Simulation summary

With r2SCAN, we obtain for Ti$_3$CSb in #74 a formation energy of -0.7 eV/atom. With r2SCAN+U+rVV10, we obtain for copper(II) metasilicate in #51 a formation energy of -2.1 eV/atom. With r2SCAN, we obtain for Bi$_3$ScO$_6$ in #206 a formation energy of -1.8 eV/atom. With r2SCAN, we obtain for Sr$_3$ZnAs$_2$O$_9$ in #164 a formation energy of -2.2 eV/atom. When Cr5B3 (I4/mcm) is measured, the formation enthalpy is -248.9 kJ/mol (tetragonal, 298 K). With r2SCAN, we obtain for Cr$_5$B$_3$ in #140 a formation energy of -0.3 eV/atom. With HSE06, we obtain for Sr2LuOsO6 in P21/c a formation energy of -2.6 eV/atom. With r2SCAN+rVV10, we obtain for ordered WTe$_{0.5}$Se$_{1.5}$ in #156 a formation energy of -0.5 eV/atom. Calculations on ordered K$_{0.8}$Na$_{0.2}$Cl in #166 with r2SCAN+rVV10 yield a formation energy of -2.2 eV/atom. Calculations on Ca$_2$ZnSn$_3$ in #194 with r2SCAN yield a formation energy of -0.5 eV/atom. Calculations on BaO8P2Th in C2/c with r2SCAN0 yield a formation energy of -3.3 eV/atom. With r2SCAN+U, we obtain for copper(II) niobate in #60 a formation energy of -2.5 eV/atom. With vdW-DF-cx, we obtain for Bi$_2$Al$_2$Te$_5$ in #164 a formation energy of -0.2 eV/atom.